1. HgAg4Ge2S7 [Cc]: r²SCANh high-frequency relative permittivity 6.47, frequency of the lowest-lying optic mode at the zone centre 23 cm-1, frequency of the highest optical mode at the Γ point (LO–TO splitting included) 434 cm-1
2. dysprosium oxide fluoride [R-3m]: r²SCANh high-frequency relative permittivity 3.15, frequency of the lowest-lying optic mode at the zone centre 105 cm-1, frequency of the highest optical mode at the Γ point (LO–TO splitting included) 593 cm-1
3. CaFe3Ti4O12 [Im-3]: HSE06, on the structure from r²SCAN+U high-frequency relative permittivity 5.78
4. trizinc divanadate [Cmce]: r²SCAN0 high-frequency relative permittivity 4.00, frequency of the lowest-lying optic mode at the zone centre 101 cm-1, frequency of the highest optical mode at the Γ point (LO–TO splitting included) 983 cm-1
5. chalcopyrite ZnSnP2 [I-42d]: r²SCAN high-frequency relative permittivity 10.54, frequency of the lowest-lying optic mode at the zone centre 86 cm-1, frequency of the highest optical mode at the Γ point (LO–TO splitting included) 359 cm-1, largest principal static dielectric constant 12.97 [expt.: electronic permittivity 8.08 (chalcopyrite, 300 K)]
6. NbTiBiO6 [Pna2_1]: HSE high-frequency relative permittivity 5.80, frequency of the lowest-lying optic mode at the zone centre 17 cm-1, frequency of the highest optical mode at the Γ point (LO–TO splitting included) 890 cm-1
7. Sr6YAlB6O18 [R-3]: r²SCAN high-frequency relative permittivity 3.01, frequency of the lowest-lying optic mode at the zone centre 96 cm-1, frequency of the highest optical mode at the Γ point (LO–TO splitting included) 1355 cm-1, average polar-mode frequency ⟨ω⟩ 173 cm-1
8. Pa2Pb2O7 [Cmmm]: HSE high-frequency relative permittivity 5.23, frequency of the lowest-lying optic mode at the zone centre 58 cm-1, frequency of the highest optical mode at the Γ point (LO–TO splitting included) 697 cm-1
9. Ti2Ba3O7 [I4/mmm]: r²SCANh high-frequency relative permittivity 4.84, frequency of the lowest-lying optic mode at the zone centre -170 cm-1, frequency of the highest optical mode at the Γ point (LO–TO splitting included) 657 cm-1
10. Ti2In2O7 [Fd-3m]: r²SCANh high-frequency relative permittivity 5.57, frequency of the lowest-lying optic mode at the zone centre -79 cm-1, frequency of the highest optical mode at the Γ point (LO–TO splitting included) 827 cm-1
11. GaDy3O6 [Cmc2_1]: r²SCAN high-frequency relative permittivity 3.89
12. cubic Y3KF10: r²SCAN0 high-frequency relative permittivity 2.21, frequency of the lowest-lying optic mode at the zone centre 68 cm-1, frequency of the highest optical mode at the Γ point (LO–TO splitting included) 567 cm-1
13. wurtz-stannite CdAg2GeS4: r²SCAN high-frequency relative permittivity 6.29, frequency of the lowest-lying optic mode at the zone centre 29 cm-1, frequency of the highest optical mode at the Γ point (LO–TO splitting included) 400 cm-1, average polar-mode frequency ⟨ω⟩ 166 cm-1
14. MnReF6 [R-3]: HSE06, on the structure from r²SCAN+U high-frequency relative permittivity 2.39
15. SnKAs [P6_3mc]: r²SCAN high-frequency relative permittivity 8.81, frequency of the lowest-lying optic mode at the zone centre 37 cm-1, frequency of the highest optical mode at the Γ point (LO–TO splitting included) 220 cm-1, average polar-mode frequency ⟨ω⟩ 133 cm-1
16. CsAgN2O6 [C2/m]: r²SCANh high-frequency relative permittivity 2.51, frequency of the lowest-lying optic mode at the zone centre 28 cm-1, frequency of the highest optical mode at the Γ point (LO–TO splitting included) 1554 cm-1
17. GaGd3O6 [Cmc2_1]: HSE06, on the structure from r²SCAN high-frequency relative permittivity 3.81
18. TiTb2O5 [Pnma]: r²SCANh high-frequency relative permittivity 3.98, frequency of the lowest-lying optic mode at the zone centre 75 cm-1, frequency of the highest optical mode at the Γ point (LO–TO splitting included) 898 cm-1
19. Sc2Ba2O5 [Pbam]: PBE0 high-frequency relative permittivity 3.84, frequency of the lowest-lying optic mode at the zone centre 71 cm-1, frequency of the highest optical mode at the Γ point (LO–TO splitting included) 739 cm-1
20. WIn6O12 [R-3]: HSE high-frequency relative permittivity 4.45, frequency of the lowest-lying optic mode at the zone centre 87 cm-1, frequency of the highest optical mode at the Γ point (LO–TO splitting included) 839 cm-1
21. ordered Cd0.5Zn0.5Te [I-42d]: HSEsol high-frequency relative permittivity 7.35, frequency of the lowest-lying optic mode at the zone centre 45 cm-1, frequency of the highest optical mode at the Γ point (LO–TO splitting included) 200 cm-1
22. Mo2Ba3O9 [R-3c]: HSE high-frequency relative permittivity 3.87, frequency of the lowest-lying optic mode at the zone centre 51 cm-1, frequency of the highest optical mode at the Γ point (LO–TO splitting included) 877 cm-1
23. ScGa(BO3)2 [R-3]: r²SCAN high-frequency relative permittivity 3.57, frequency of the lowest-lying optic mode at the zone centre 211 cm-1, frequency of the highest optical mode at the Γ point (LO–TO splitting included) 1399 cm-1
24. brownmillerite Fe2Sr2O5 [Ima2]: HSE06, on the structure from r²SCAN+U+rVV10 high-frequency relative permittivity 4.37
25. CrP2O7 [P2_1]: HSE06, on the structure from r²SCAN high-frequency relative permittivity 3.62
26. ferrous pseudobrookite (FeTi2O5): HSE06, on the structure from r²SCAN+U high-frequency relative permittivity 5.06
27. In5P3S3 [Pmm2]: HSE high-frequency relative permittivity 6.76, frequency of the lowest-lying optic mode at the zone centre 38 cm-1, frequency of the highest optical mode at the Γ point (LO–TO splitting included) 390 cm-1
28. SnMnLi2Se4 [Pc]: PBEsol+U, on the structure from r²SCAN high-frequency relative permittivity 5.77
29. Ca(BrO3)2·H2O [P21/c]: r²SCAN0 high-frequency relative permittivity 2.63, frequency of the lowest-lying optic mode at the zone centre 42 cm-1, frequency of the highest optical mode at the Γ point (LO–TO splitting included) 3811 cm-1
30. FeCaOSe [Pnma]: HSE06, on the structure from r²SCAN high-frequency relative permittivity 4.91
31. Ba2Lu2O5 [Ima2]: r²SCAN high-frequency relative permittivity 3.79, frequency of the lowest-lying optic mode at the zone centre 71 cm-1, frequency of the highest optical mode at the Γ point (LO–TO splitting included) 657 cm-1
32. La2NiO4 [Cmce]: HSE06, on the structure from r²SCAN+U high-frequency relative permittivity 4.61